Calculated properties

Zn4Al3GaP4O4 in P1 by MACE-MPA-0 (machine-learned potential) → mean atomic volume 15.8 A^3/atom
As2Ba2Sr in P-3m1 by r²SCAN → harmonic mean of the directional hole effective masses 0.425 m₀, Voigt–Reuss–Hill shear modulus 12.80 GPa, E_Hill 34.02 GPa, elastic stiffness constant C11 53.13 GPa, elastic stiffness constant C12 30.66 GPa, elastic stiffness constant C13 23.59 GPa